Calculated properties

Ge-doped 2H-MoS2 (P63/mmc) with 2.08% of S sites substituted (7.7×10²⁰ cm⁻³), neutral dopants periodically arranged in the layered bulk, cell fixed to the undoped r2SCAN+rVV10 one, spin-orbit interaction omitted
functional: LAK on r²SCAN+rVV10 geometries
remark: not checked against measurements; the valence band edge is ill-defined
shift on doping of the lowest level into which the valence band edge splits: -0.230 eV
spectral weight of the lowest level into which the valence band edge splits: 41 %
shift on doping of the second-lowest level into which the valence band edge splits: 0.308 eV
spectral weight of the second-lowest level into which the valence band edge splits: 55 %

amorphous In2O3, In atom (bonded to 5 O at 2.07 to 2.20 Å), defect-free, quenched sample 7
functional: HSE06 on r²SCAN geometries
remark: such values missed their lab check, which had only other elements; a learned potential made the glass
quadrupole coupling C_Q of ¹¹⁵In: 82 MHz

4H-SiC, (F_i + C_Si) complex, at the h site of Si, total magnetic moment 0 μ_B for q = +1 and 1 μ_B for q = 0
functional: r2SCAN
remark: one charge is never the lowest (negative U); this method missed its lab check
transition level above valence band (+1/0): 1.44 eV
transition level below conduction band (+1/0): 1.16 eV

amorphous InGaZnO4 generated with a cooling rate of 3 K/ps, O atom (bonded to 2 In and 2 Ga at 1.83 to 2.39 Å), undefected host, quenched structure no. 6
functional: HSE06 on r²SCAN geometries
remark: such values missed their lab check; a learned potential made the glass
quadrupole coupling C_Q of ¹⁷O: -3.37 MHz

amorphous Ga-Zn oxide (Ga:Zn = 2:1), Zn atom (bonded to 4 O; 3.00 Å from the defect) at an O vacancy with one H 2.2 Å away (charge -1; as H on metal; the missing O was bonded to 2 Ga and 1 Zn; the metals nearest to the vacant site are Ga at 1.2 Å, Zn at 1.9 Å, Ga at 2.4 Å, Ga at 2.7 Å and Zn at 3.1 Å)
functional: r2SCAN
remark: not checked against measurements; a learned potential made the glass; metals trap two of the electrons; without the cell's charged background, about 0.2 eV higher per unit of positive charge; with the core hole its sign may differ
initial-state Zn 1s binding-energy shift (relative to its element's mean in the defect-free film): -0.06 eV
initial-state Zn 1s binding-energy shift (relative to the same atom without the defect): 0.38 eV

zinc-blende ZnSe (F-43m), P on Se's site, net spin 1 μB at charge 0 and 0 μB at charge -1
functional: HSE06
mass-weighted displacement ΔQ between the charge states (0/-1): 2.51 amu^½ Å
largest displacement of an atom between the charge states (0/-1): 0.15 Å

bare ZrN(100), ordered monolayer of the amine C12H27N (R-NH2 → RNH2*, R = dodecyl), 3.18 molecules per nm², 1 per cell
functional: r²SCAN+rVV10 on rev-vdW-DF2 geometries
remark: not checked against measurements
reaction energy per molecule (from the uncoated surface and the gas, negative if favourable): -2.06 eV
work function of the uncoated surface: 2.28 eV

pristine (001) facet of C54-type TiSi2, N atom (in C2H6N; bonded to 2 C, and to Ti of the surface) of reacted ZrCp(NMe2)3 (split into C9H17N2Zr (on Si and Ti) and C2H6N (on Ti)), surface coverage 0.64 nm⁻²
functional: r²SCAN on r²SCAN+rVV10 geometries
remark: the thin slab distorts; the surface is metastable, as it has a lower form; other products may be lower
Bader charge of N (ground state): -1.26 e
Bader charge of N (with the core hole, counting its charge): -1.21 e
adsorbate's gain of Bader electrons with the core hole (which overstates the charge transfer): 0.63

rutile SnO2 (P42/mnm), vacancy of Sn, net spin 2 μB at charge -2 and 1 μB at charge -3
functional: HISS
remark: one charge is never the lowest (negative U); such barriers missed their lab check, and real ones can be far lower
classical capture barrier from the configuration-coordinate curves (electron capture at charge -2): 0.02 eV
Marcus capture barrier (electron capture at charge -2): 0.02 eV
Marcus capture barrier (hole capture at charge -3): 0.38 eV

amorphous phase of CaMgSi2O6, one Ar atom, at one cell's bottleneck, in a ring of 1 Ca, 2 Mg, 3 Si and 6 O atoms, centred 1.97 Å from the nearest atom of the undisturbed glass, closest contact Ar to O 2.52 Å
functional: r²SCAN+rVV10
remark: a learned potential made the glass; bonds of the glass change
length of the hop over the barrier: 3.3 Å
largest net move of an atom of the glass in the hop over the barrier: 1.1 Å
barrier of that single hop from its shallower side (at coarser settings): 0.42 eV
barrier of that single hop from its deeper side (at coarser settings): 1.02 eV

HfZrO4 (Pc), Y on Zr's site next to a vacancy of O, on the O site with 1 Hf + 2 Zr neighbours at a mean 2.11 Å, net spin 1 μB at charge +2 and 0 μB at charge +1
functional: HISS
remark: the host itself traps this carrier about as well; this method missed its lab check
transition level above valence band (+2/+1): 0.87 eV
transition level below conduction band (+2/+1): 5.62 eV

GaN, (V_N + O_N) complex, total magnetic moment 0 μB for q = +2 and 1 μB for q = +1, metastable configuration at q = +2
functional: r2SCAN
remark: the pair isn't bound at some charges; such values missed their lab check
emission width at 0 K (hole capture at charge +1): 0.39 eV

fluorite CeO2, Rh_Ce center
functional: HSE06
distance from the Rh atom to its nearest neighbour, O (charge +4): 1.92 Å
displacement of the Rh atom from the lattice site (charge +4): 0.46 Å
distance from the Rh atom to its nearest neighbour, O (charge 0): 2.07 Å
displacement of the Rh atom from the lattice site (charge 0): 0.03 Å
distance from the Rh atom to its nearest neighbour, O (charge -1): 2.13 Å
displacement of the Rh atom from the lattice site (charge -1): 0.00 Å

V_O with added H near the a-HfO2/a-SiO2 interface, 5.5 Å from interface 1 on the amorphous SiO2 side
functional: TASK
remark: one site in one model; a metastable level in HSE06; the passivant doesn't stay bonded at the defect; its depth differs with its charge; the same calculation in HSE06 missed its lab check
transition level above valence band of amorphous HfO2 (0/-1): 2.53 eV

pristine Co(0001), surface Co atom (bonded to 9 Co, and to Co of the adsorbate; level with the adsorbate-free surface's top heavy atom; one of 3 alike) beside the adsorbed product of the step Co(C5H5)(CO)* → Co(C5H5)* + CO* (earlier: CoCp(CO)2 dissociates at its bond to CO), surface coverage 1.19 nm⁻²
functional: r²SCAN+rVV10
remark: the product may have lower forms
shortest bond length Co-Co: 2.39 Å
longest bond length Co-Co: 2.58 Å
bond length Co-Co (to the adsorbate): 2.28 Å

amorphous Ga-Zn mixed oxide with a molar Ga-to-Zn ratio of 5:1, Ga atom (bonded to 5 O; 3.49 Å from the defect) at an O vacancy with one H 2.1 Å away (charge -1; as H on metal; the missing O was bonded to 3 Ga; the metals nearest to the vacant site are Ga at 1.5 Å, Ga at 1.7 Å, Ga at 2.5 Å, Ga at 3.5 Å and Zn at 3.5 Å)
functional: HSE06 on r²SCAN geometries
remark: such values missed their lab check; a learned potential made the glass; metals trap two of the electrons; the sign means little, as η is near 1
quadrupole coupling C_Q of ⁷¹Ga: -11.6 MHz